Calculated properties

Formula, Symmetry, Case, Method, Remark, Result
tetragonal CuIn, I4/m, -, r2SCAN, -, lattice parameter along the a axis 9.396 Å; unit cell dimension c 3.458 Å
tetragonal CaZn3Ga, I4mm, "In_Ga defect, 1-in-5 replacement", r2SCAN, -, lattice parameter along the a axis 4.217 Å; unit cell dimension c 10.72 Å; average nearest-neighbor distance at the 5-coordinate dopant site 2.685 Å; ΔV_atom/V_atom 2.218 %
tetragonal Ba2SrRuO6, I4/m, "P_O defect (6-fold site), 1-in-24 replacement", r2SCAN, not the ground state, lattice parameter along the a axis 5.992 Å; unit cell dimension c 8.929 Å; mean dopant–nearest-neighbour distance 2.227 Å; ΔV_atom/V_atom 3.301 %
rhombohedral ordered Mg0.5Cd0.5S0.75Te0.25, R3m, -, r2SCAN, -, lattice parameter along the a axis 4.214 Å; unit cell dimension c 41.43 Å